When ReSeTe in P-3m1 is calculated with r2SCAN+rVV10 (remark: doubtful: it includes the strain energy of another functional's geometry), the formation enthalpy is 0.08 eV/atom.

We ran DFT-PBEsol on SnSiS4 in F-43m (remark: doubtful: it includes the strain energy of another functional's geometry) and found that its formation enthalpy is 0.18 eV/atom.

When Ni3 Pt1 Si1 Ti1 in P3m1, trigonal is calculated with SevenNet-l3i5 (machine-learned potential), the formation enthalpy is -0.53 eV/atom.

When Hf1 Mo1 N2 in P-6, hexagonal is calculated with DFT-PBE, the formation enthalpy is -1.05 eV/atom.

We ran DFT-PBEsol on Ti2HfCN2 in I4/mmm (remark: doubtful: it includes the strain energy of another functional's geometry) and found that its formation enthalpy is -1.57 eV/atom.

We ran SCAN on Pb2TiVO6 in P4/mmm (remark: doubtful: it includes the strain energy of another functional's geometry) and found that its formation enthalpy is -2.36 eV/atom.

When Al1 Bi2 O6 Ti1 in P4/mmm, tetragonal is calculated with optB88-vdW (remark: doubtful: it includes the strain energy of another functional's geometry), the formation enthalpy is -2.27 eV/atom.

We ran PBE+D4 on As1 B1 In1 Sb1 in Pmm2, orthorhombic and found that its formation enthalpy is 0.32 eV/atom.

When ordered Sn0.25Ge0.5625Si0.1875 in Cm, monoclinic is calculated with MACE-MPA-0 (machine-learned potential), the formation enthalpy is 0.07 eV/atom.

We ran DFT-PBE on Cu1 Se2 Zn1 in Pmc21, orthorhombic and found that its formation enthalpy is -0.37 eV/atom.

When GaBNSb in P3m1 is calculated with DFT (LDA) (remark: doubtful: it includes the strain energy of another functional's geometry), the formation enthalpy is -0.06 eV/atom.

We ran SevenNet-l3i5 (machine-learned potential) on ordered Pd2Ge0.5Sn0.5 in P-6m2, hexagonal and found that its formation enthalpy is -0.47 eV/atom.

We ran DFT-PBEsol on Cu2TeSe in P3m1 and found that its formation enthalpy is -0.04 eV/atom.

We ran DFT-PBEsol on LiLu4AlS8 in F-43m and found that its formation enthalpy is -1.80 eV/atom.

We ran DFT-PBE on PbSi3Ge4 in Pmm2 (remark: doubtful: it includes the strain energy of another functional's geometry) and found that its formation enthalpy is 0.14 eV/atom.

When Ge1 Sc2 Se2 Te2 in Imm2, orthorhombic is calculated with DFT-PBE (remark: doubtful: it includes the strain energy of another functional's geometry), the formation enthalpy is -0.97 eV/atom.